Computed values

Q: What does HISS give for trigonal Al4In2N3As3 (P3m1)?
A: The volume is 18 Å³ per atom.

Task: estimate the PBEsol result for tetragonal InCd2AgS4 (I-42m) (remark: doubtful).
Answer: static dielectric constant 11